First-principles data

Task: estimate the hybrid DFT (HSE06) result for the W-Ru-Zn compound WRu2Zn in #123.
Answer: density of states within about 0.2 eV of the Fermi level 0.377 states/eV per atom, mean Fermi velocity 4.137 10⁵ m/s, shear modulus (Hill average) 110.6 GPa, Young's modulus (Hill average) 288.5 GPa, elastic constant C11 374.4 GPa and elastic constant C12 233.4 GPa

Q: What does hybrid DFT (HSE06) give for Bi2 K1 Mg4 Sb1 in #123 (uniaxial strain ∥ [001]: +2.4%, transverse dimensions constant)?
A: The calculated band gap is 1.3 eV.

Task: estimate the PET-OMat-S (machine-learned potential) result for the La-Zn-Ga compound La3Zn2Ga in #65.
Answer: bulk modulus 46 GPa

Q: What does DFT (PBEsol) give for indium aluminum antimonide (In3Al2Sb5) in #160?
A: The energy of formation is -0.1 eV per atom.